At the r2SCAN meta-GGA level, Co4NiAl5 (P4/mmm) shows a Co 3d orbital occupancy per atom of 8.1, a DOS-weighted average of E − E_F over occupied Co 3d states of -1.98 eV, a Ni 3d orbital occupancy per atom of 9.0, a DOS-weighted average of E − E_F over occupied Ni 3d states of -2.54 eV, an Al 3p orbital occupancy per atom of 2.3 and a DOS-weighted average of E − E_F over occupied Al 3p states of -4.43 eV. According to r2SCAN meta-GGA, Ba8Ag5Au intermetallic (I-4) has a Ba 5p orbital occupancy per atom of 6.0, a DOS-weighted average of E − E_F over occupied Ba 5p states of -14.58 eV, an Ag 4d orbital occupancy per atom of 9.9, a DOS-weighted average of E − E_F over occupied Ag 4d states of -5.06 eV, an Au 5d orbital occupancy per atom of 9.9 and a DOS-weighted average of E − E_F over occupied Au 5d states of -4.66 eV. At the r2SCAN+rVV10 level, Rb2PdI2Cl4 (I4/mmm) shows a Rb 4p orbital occupancy per atom of 6.0, a mean energy of the filled rubidium 4p states measured from the valence band edge of -9.90 eV, a Pd 4d orbital occupancy per atom of 8.6, a mean energy of the filled palladium 4d states measured from the valence band edge of -2.74 eV, an I 5p orbital occupancy per atom of 5.1 and a mean energy of the filled iodine 5p states measured from the valence band edge of -1.66 eV. At the r2SCAN meta-GGA level, LaZn4Ga2 intermetallic (Cmmm) shows a Ga 4s orbital occupancy per atom of 1.3, a DOS-weighted average of E − E_F over occupied Ga 4s states of -6.97 eV, a Ga 4p orbital occupancy per atom of 2.9 and a DOS-weighted average of E − E_F over occupied Ga 4p states of -3.12 eV. At the r2SCAN meta-GGA level, Ti2NiPd intermetallic (Pmm2) shows a Ti 3d orbital occupancy per atom of 2.9, a DOS-weighted average of E − E_F over occupied Ti 3d states of -1.91 eV, a Ni 3d orbital occupancy per atom of 8.8, a DOS-weighted average of E − E_F over occupied Ni 3d states of -2.15 eV, a Pd 4d orbital occupancy per atom of 9.1 and a DOS-weighted average of E − E_F over occupied Pd 4d states of -4.28 eV. According to r2SCAN meta-GGA, Au2P2Sb (C2/m) has a P 3p orbital occupancy per atom of 3.6 and a DOS-weighted average of E − E_F over occupied P 3p states of -4.37 eV. At the r2SCAN+rVV10 level, barium magnesium gold antimonide (Ba2MgAu3Sb4) (P-4m2) shows a Ba 5p orbital occupancy per atom of 6.0, a DOS-weighted average of E − E_F over occupied Ba 5p states of -14.23 eV, an Au 5d orbital occupancy per atom of 9.7, a DOS-weighted average of E − E_F over occupied Au 5d states of -5.05 eV, a Sb 5s orbital occupancy per atom of 1.8 and a DOS-weighted average of E − E_F over occupied Sb 5s states of -9.69 eV. According to r2SCAN meta-GGA, Mg6Rh2Cu (P-3m1) has a Rh 4d orbital occupancy per atom of 9.0, a DOS-weighted average of E − E_F over occupied Rh 4d states of -2.13 eV, a Cu 3d orbital occupancy per atom of 9.9 and a DOS-weighted average of E − E_F over occupied Cu 3d states of -3.30 eV. At the r2SCAN+rVV10 level, barium indium oxide (Ba12In3O4) (Im-3) shows an O 2p orbital occupancy per atom of 5.3 and a DOS-weighted average of E − E_F over occupied O 2p states of -3.78 eV. According to r2SCAN meta-GGA, μ-Co7Nb6 has a Nb 4d orbital occupancy per atom of 4.3, a DOS-weighted average of E − E_F over occupied Nb 4d states of -2.33 eV, a Co 3d orbital occupancy per atom of 7.7 and a DOS-weighted average of E − E_F over occupied Co 3d states of -2.61 eV. According to r2SCAN meta-GGA, Cu2HfIn3NiZr2 (Amm2) has a Hf 5d orbital occupancy per atom of 3.0, a DOS-weighted average of E − E_F over occupied Hf 5d states of -2.00 eV, a Zr 4d orbital occupancy per atom of 3.1, a DOS-weighted average of E − E_F over occupied Zr 4d states of -1.82 eV, a Ni 3d orbital occupancy per atom of 8.9 and a DOS-weighted average of E − E_F over occupied Ni 3d states of -2.04 eV. At the r2SCAN+U level, cerium niobium oxide (Ce6NbO12) (R-3) shows an O 2p orbital occupancy per atom of 4.8 and a DOS-weighted average of E − E_F over occupied O 2p states of -4.18 eV. According to r2SCAN meta-GGA, La2Pd6BAs (R-3m) has a B 2p orbital occupancy per atom of 2.5, a DOS-weighted average of E − E_F over occupied B 2p states of -4.42 eV, an As 4s orbital occupancy per atom of 1.5, a DOS-weighted average of E − E_F over occupied As 4s states of -11.79 eV, an As 4p orbital occupancy per atom of 3.8 and a DOS-weighted average of E − E_F over occupied As 4p states of -3.66 eV. According to r2SCAN+U+rVV10, potassium indium vanadium iodide (K2InVI6) (R3) has a K 3p orbital occupancy per atom of 6.0, a mean energy of the filled potassium 3p states measured from the valence band edge of -14.00 eV, an In 5s orbital occupancy per atom of 1.5, a mean energy of the filled indium 5s states measured from the valence band edge of -4.25 eV, an In 5p orbital occupancy per atom of 1.4 and a V 3d orbital occupancy per atom of 3.7. According to r2SCAN meta-GGA, La4Zn2In (R-3m) has a La 5d orbital occupancy per atom of 2.4, a DOS-weighted average of E − E_F over occupied La 5d states of -1.33 eV, a La 4f orbital occupancy per atom of 0.1, a DOS-weighted average of E − E_F over occupied La 4f states of -0.85 eV, a Zn 3d orbital occupancy per atom of 9.9 and a DOS-weighted average of E − E_F over occupied Zn 3d states of -7.15 eV. At the r2SCAN meta-GGA level, Sr2La3PaN6 (C2/m) shows a Pa 5f orbital occupancy per atom of 1.6, a mean energy of the filled protactinium 5f states measured from the valence band edge of -1.02 eV, a N 2p orbital occupancy per atom of 4.1 and a mean energy of the filled nitrogen 2p states measured from the valence band edge of -1.31 eV. According to r2SCAN meta-GGA, Co2Ni5Ir2 intermetallic (P-1) has a Co 3d orbital occupancy per atom of 7.7, a DOS-weighted average of E − E_F over occupied Co 3d states of -2.80 eV, a Ni 3d orbital occupancy per atom of 8.8, a DOS-weighted average of E − E_F over occupied Ni 3d states of -2.28 eV, an Ir 5d orbital occupancy per atom of 8.0 and a DOS-weighted average of E − E_F over occupied Ir 5d states of -3.71 eV. At the r2SCAN meta-GGA level, antimonous sulfate (R-3) shows an O 2p orbital occupancy per atom of 4.9 and a mean energy of the filled oxygen 2p states measured from the valence band edge of -3.26 eV. At the r2SCAN meta-GGA level, BaAg2Al intermetallic (P63/mmc) shows a Ba 5p orbital occupancy per atom of 6.0, a DOS-weighted average of E − E_F over occupied Ba 5p states of -14.15 eV, an Ag 4d orbital occupancy per atom of 9.8, a DOS-weighted average of E − E_F over occupied Ag 4d states of -5.20 eV, an Al 3p orbital occupancy per atom of 3.0 and a DOS-weighted average of E − E_F over occupied Al 3p states of -2.08 eV. At the r2SCAN meta-GGA level, thallium titanium oxide (Tl2Ti4O9) (C2/m) shows an O 2p orbital occupancy per atom of 4.9 and a mean energy of the filled oxygen 2p states measured from the valence band edge of -2.38 eV. At the r2SCAN meta-GGA level, La3AlSn (C2/m) shows a La 5d orbital occupancy per atom of 2.1, a DOS-weighted average of E − E_F over occupied La 5d states of -1.29 eV, a La 4f orbital occupancy per atom of 0.1, a DOS-weighted average of E − E_F over occupied La 4f states of -0.93 eV, an Al 3p orbital occupancy per atom of 2.2 and a DOS-weighted average of E − E_F over occupied Al 3p states of -1.51 eV. According to r2SCAN meta-GGA, TaPd2Pt8 intermetallic (C2/m) has a Ta 5d orbital occupancy per atom of 3.7, a DOS-weighted average of E − E_F over occupied Ta 5d states of -4.08 eV, a Pd 4d orbital occupancy per atom of 9.3, a DOS-weighted average of E − E_F over occupied Pd 4d states of -2.69 eV, a Pt 5d orbital occupancy per atom of 8.9 and a DOS-weighted average of E − E_F over occupied Pt 5d states of -3.50 eV. At the r2SCAN meta-GGA level, FeRh5 intermetallic (Cmmm) shows a Fe 3d orbital occupancy per atom of 6.4, a DOS-weighted average of E − E_F over occupied Fe 3d states of -3.65 eV, a Rh 4d orbital occupancy per atom of 8.2 and a DOS-weighted average of E − E_F over occupied Rh 4d states of -2.98 eV. According to r2SCAN meta-GGA, Cu3SSe2TaTe (Cm) has a Te 5p orbital occupancy per atom of 4.4, a mean energy of the filled tellurium 5p states measured from the valence band edge of -2.77 eV, a Se 4p orbital occupancy per atom of 4.6, a mean energy of the filled selenium 4p states measured from the valence band edge of -3.43 eV, a S 3p orbital occupancy per atom of 4.6 and a mean energy of the filled sulfur 3p states measured from the valence band edge of -4.02 eV.